{"formula": "Al2B5N6P", "sg": "R3m", "case": "under biaxial strain of -1.5% in the (0001) plane", "xc": "GGA-PBEsol", "density of states within about 0.4 eV of the Fermi level [states/eV per atom]": 0.054, "energy relative to the unstrained cell [meV/atom]": 6.743, "mean in-plane stress, positive in tension [GPa]": -9.403}
{"formula": "Nb2HfSnS8", "sg": "P2/m", "xc": "HSE06+D3(BJ)", "density of states within about 0.4 eV of the Fermi level [states/eV per atom]": 0.308}
{"formula": "InAl2Y6Mg3", "sg": "Immm", "case": "strained +4.5% in shear between [010] and [001]", "xc": "r2SCAN+SOC", "density of states within about 0.4 eV of the Fermi level [states/eV per atom]": 0.581}
{"formula": "Ti2PtNiSi2", "sg": "Pmn21", "xc": "TASK", "remark": "doubtful: the average over energy may be far from the value at the Fermi level itself, and can even change the other way", "density of states within about 0.4 eV of the Fermi level [states/eV per atom]": 0.369}
{"formula": "TaTiSi", "sg": "I4/mmm", "xc": "vdW-DF2", "density of states within about 0.4 eV of the Fermi level [states/eV per atom]": 0.666}
{"formula": "Rh3Ta", "sg": "R-3m", "xc": "mBEEF", "density of states within about 0.4 eV of the Fermi level [states/eV per atom]": 0.471}
{"formula": "WC-type VN", "sg": "P-6m2", "xc": "GGA-PBEsol", "density of states within about 0.4 eV of the Fermi level [states/eV per atom]": 0.237, "shear modulus (Hill average) [GPa]": 280.4, "Young's modulus (Hill average) [GPa]": 668.9, "elastic constant C11 [GPa]": 669.9, "elastic constant C12 [GPa]": 205.6, "elastic constant C13 [GPa]": 145.5, "expt.": "VN (NaCl type, Fm-3m): shear modulus = 142 GPa; VN (cubic, Fm-3m): Young's modulus = 380 GPa (298 K)"}
{"formula": "Y2HfN2", "sg": "C2/m", "xc": "BEEF-vdW", "density of states within about 0.4 eV of the Fermi level [states/eV per atom]": 0.619}
{"formula": "NiPtAu8", "sg": "P4/m", "xc": "WC", "remark": "doubtful: the average over energy may be far from the value at the Fermi level itself, and can even change the other way", "density of states within about 0.4 eV of the Fermi level [states/eV per atom]": 0.620}
{"formula": "Ta5WCN5", "sg": "P3m1", "xc": "BEEF-vdW", "density of states within about 0.4 eV of the Fermi level [states/eV per atom]": 0.233}
{"formula": "In6N3PAs2", "sg": "P31m", "case": "at 6 GPa", "xc": "r2SCAN+D3(BJ)-ATM", "density of states within about 0.4 eV of the Fermi level [states/eV per atom]": 0.120}
{"formula": "Sn3Se4", "sg": "Pbam", "xc": "WC", "density of states within about 0.4 eV of the Fermi level [states/eV per atom]": 0.157}
{"formula": "YMgPt2Sb2", "sg": "P-4m2", "xc": "r²SCAN", "density of states within about 0.4 eV of the Fermi level [states/eV per atom]": 0.315, "shear modulus (Hill average) [GPa]": 46.86, "Young's modulus (Hill average) [GPa]": 122.4, "highest zone-centre vibration of the computed cell [cm⁻¹]": 232.3, "energy of mixing from MgPtSb and YPtSb in the F-43m structure [meV/atom]": 37.40, "Poisson's ratio (Hill average)": 0.306}
{"formula": "Zr2CN", "sg": "P3m1", "case": "using the Ti2CN cell parameters", "xc": "GGA-PBEsol", "density of states within about 0.4 eV of the Fermi level [states/eV per atom]": 0.209}
{"formula": "AlV3C2", "sg": "P63/mmc", "xc": "r2SCAN+rVV10", "density of states within about 0.4 eV of the Fermi level [states/eV per atom]": 0.474}
{"formula": "Sn2TeS2", "sg": "C2/m", "xc": "r2SCAN+rVV10", "density of states within about 0.4 eV of the Fermi level [states/eV per atom]": 0.371, "shear modulus (Hill average) [GPa]": 16.09, "Young's modulus (Hill average) [GPa]": 41.91, "highest zone-centre vibration of the computed cell [cm⁻¹]": 258.5, "Poisson's ratio (Hill average)": 0.303, "longitudinal speed of sound in a polycrystal [km/s]": 3.225}
{"formula": "CaCuGa3", "sg": "F222", "xc": "rev-vdW-DF2", "density of states within about 0.4 eV of the Fermi level [states/eV per atom]": 0.341}
{"formula": "Rh6MgSi4", "sg": "P-6m2", "xc": "HSE06", "density of states within about 0.4 eV of the Fermi level [states/eV per atom]": 0.245}
{"formula": "Pt4AlGa3Ge4", "sg": "P-43m", "xc": "mBEEF", "density of states within about 0.4 eV of the Fermi level [states/eV per atom]": 0.296}
{"formula": "InCa3O", "sg": "Pm-3m", "xc": "r²SCAN", "density of states within about 0.4 eV of the Fermi level [states/eV per atom]": 0.507}
{"formula": "Rh5Ru", "sg": "P2/m", "xc": "r²SCAN", "density of states within about 0.4 eV of the Fermi level [states/eV per atom]": 1.176}
{"formula": "RhNb5", "sg": "P2/m", "xc": "GGA-PBEsol", "density of states within about 0.4 eV of the Fermi level [states/eV per atom]": 0.837}
{"formula": "AlB2-type ZrB2", "sg": "P6/mmm", "xc": "TM", "density of states within about 0.4 eV of the Fermi level [states/eV per atom]": 0.103}
{"formula": "Sn3Mn4Sr4Ge", "sg": "I4mm", "xc": "HSE06", "remark": "not the ground state", "density of states within about 0.4 eV of the Fermi level [states/eV per atom]": 0.266, "spin polarisation near the Fermi level [%]": -33.46, "largest spin moment on one atom [μB]": 4.580}